First-principles data

At the DFT (PBE) level, the (100) surface of CoAl [Pmmn] (5.4 Å film) shows a N(E) within ~0.2 eV of E_F of 0.666 states/eV per atom, a spin polarization around the Fermi energy of -41.53 % and a largest on-site spin moment of 1.186 μB.
At the HSE06@PBE level, the (010) face of YInB2N4 [Cm] (t_film = 7.2 Å) shows a calculated min. direct gap of 2.216 eV.
According to revPBE, Sn2CGe [R3m] (remark: doubtful: it includes the strain energy of another functional's geometry) has a formation enthalpy of 0.7 eV atom⁻¹.
At the DFT-LDA level, L12 Pd3Pt (remark: doubtful: it includes the strain energy of another functional's geometry) shows a ΔH_mix from the Fm-3m end members Pt and Pd of -21.78 meV per atom.
According to r2SCAN+rVV10, the (0001) face of α-quartz SiO2 [P3121] (t_film = 11.0 Å) has an E_vac − E_CBM of 4.6 eV. Experiment gives SiO2 (amorphous) an electron affinity of 0.9 eV (298 K).
According to DFT (PBEsol), a neutral Co-on-Si antisite (Co_Si) (next to 3 Co, 6 Si and 1 Ti) in TiCoNiSi6 [P3m1] (periodic cell with 36 atoms) has a mean radial shift ⟨Δr⟩ of the defect's first neighbours (negative if inward) of -0.025 angstrom and a maximum atomic displacement in the host lattice of 0.074 angstrom.
According to PBE+D3(BJ), NbO2 [P63/mmc] has a lattice parameter along the a axis of 2.966 angstrom, a unit-cell parameter c of 9.482 angstrom, a crystallographic density D_x of 5.742 g/cc, a mean nearest-neighbor separation of 2.076 angstrom and an average interlayer distance d of 4.741 angstrom. In the lab, NbO2 (I41/a) shows a density of 5.9 g/cm³ (X-ray).
At the DFT (PBEsol) level, Ge-site Sb (Sb_Ge) in LaAl2Ge2 [P-3m1] (1/12 substitution) shows a N(E) within ~0.4 eV of E_F of 0.367 states/eV per atom.
According to r2SCAN+rVV10, a neutral Sn vacancy in Pb2SnI6 [P-3m1] (36-atom cell, from the pure elements) (remark: doubtful: it includes the strain energy of another functional's geometry) has an E_f of 2.2 eV.
According to DFT (PBEsol), the (001) surface of rutile TiO2 [P42/mnm] (7.3 Å film) has a calculated min. direct gap of 1.756 eV. When bulk TiO2 (rutile, P42/mnm) is measured, the smallest direct gap is 3.2 eV.
According to DFT-LDA, a neutral Te vacancy (3-fold site) in GeSb2Se2Te2 [R3m] (28-atom cell, from the pure elements) (remark: doubtful: it includes the strain energy of another functional's geometry) has an E_f of 1.9 eV.
According to vdW-DF-C09, L12 Ni3Fe [Pm-3m] has a N(E) within ~0.2 eV of E_F of 0.745 states/eV per atom, a spin polarization around the Fermi energy of -57.68 % and a largest on-site spin moment of 2.751 μB. In experiments on Ni3Fe (Pm-3m), the ordered moment is 2.99 μB (Cu3Au type, for Fe, ordered state).
At the DFT (PBEsol) level, the (11-20) face of Al5P3As2 [R3m] (t_film = 3.9 Å) shows a specific surface energy of 0.7 J/m².
According to rev-vdW-DF2, TaWTe4 [P-6m2] (-3% biaxial strain in the (0001) plane) (remark: doubtful) has a N(E) within ~0.4 eV of E_F of 0.508 states/eV per atom.
At the DFT-LDA level, Ti2ZnSi [Pmmm] (remark: doubtful) shows a ⟨v_F⟩ of 3.014 10⁵ m/s.
At the PET-OMat-S (machine-learned potential) level, MgAg2 [C2/m] shows a cell volume per atom of 18 A^3/atom.
At the r2SCAN+D4 level, CsCl-type CsAu (remark: doubtful: it includes the strain energy of another functional's geometry) shows a formation enthalpy of -0.3 eV atom⁻¹.
At the DFT (PBEsol) level, the (11-20) face of RhCo [P-6m2] (t_film = 5.2 Å) shows a work function of 4.7 eV.
At the DFT (PBEsol) level, Au3MgZn2 [P-3m1] shows a crystallographic density D_x of 12.92 g/cc, a mean nearest-neighbor separation of 2.672 angstrom, a lattice parameter along the a axis of 4.475 angstrom, a unit-cell parameter c of 5.528 angstrom, a Zn–neighbour distance averaged over the 8 closest atoms of 2.732 angstrom and a Mg–neighbour distance averaged over the 8 closest atoms of 2.819 angstrom.
At the PBE0@PBE level, the (010) surface of SnSi2Ge3 [Imm2] (18.2 Å film, hydrogen-capped) shows an E_vac − E_CBM of 3.1 eV.
According to RPBE, VCoSi [Pnma] (remark: doubtful: it includes the strain energy of another functional's geometry) has a formation enthalpy of -0.5 eV atom⁻¹.
At the DFT (PBEsol) level, the (0001) face of Lu2O3 [P-3m1] (t_film = 16.9 Å) shows a mean nearest-neighbor separation of 2.196 angstrom, a film thickness (nucleus to nucleus) of 15.41 angstrom and a shortest interatomic distance d_min of 2.121 angstrom.
According to rev-vdW-DF2, a neutral Al-on-Ti antisite in TiAl3 [Cmmm] (36-atom cell) has a N(E) within ~0.4 eV of E_F of 0.545 states/eV per atom.
At the DFT (PBEsol) level, the (001) face of Li4RhH4 [I4/m] (t_film = 6.0 Å) shows a N(E) within ~0.2 eV of E_F of 0.184 states/eV per atom.
At the HSE06@PBE level, the (11-20) surface of MgZnSe2 [R3m] (4.1 Å film) shows a calculated energy gap of 3.6 eV.
At the PBEsol+D3(BJ) level, Se-site Br (Br_Se) in Ca2SeTe [R3m] (dopant: Br, 25%) (remark: doubtful) shows a total spin magnetic moment of the cell of 0.490 μB and a largest on-site spin moment of 0.010 μB.
According to WC, Cd2AlGa3S8 [C2] (remark: doubtful) has a m_h* (harmonic average over directions) of 0.640 m0.
At the PBE0@PBE level, NaLiTaNbO6 [R3] shows a calculated energy gap of 6.9 eV.
According to PBE+rVV10L, a (001) thin film of Mg2ZnO3 (slab thickness ca. 9 Å, Miller indices {110} referred to the underlying cubic lattice) has a VBM depth below vacuum of 4.4 eV.
At the DFT-LDA level, CdHgZnS3 [Imm2] shows a m_h* (harmonic average over directions) of 0.186 m0, a VRH shear modulus G of 21.56 GPa and a Young's modulus (Voigt–Reuss–Hill average) of 58.90 GPa.
At the DFT (PBE) level, Ti-site Zr (Zr_Ti) (site 2 of 2) in WTi3C4 [R-3m] (1/12 substitution) shows a N(E) within ~0.4 eV of E_F of 0.287 states/eV per atom.
According to PET-MAD-S 1.6+D3(BJ) (machine-learned potential), CuAgI2 [P-4m2] (remark: doubtful: the cell and its end members may not have kept one structure) has an alloy formation enthalpy from the F-43m parent compounds CuI and AgI of 6.934 meV per atom.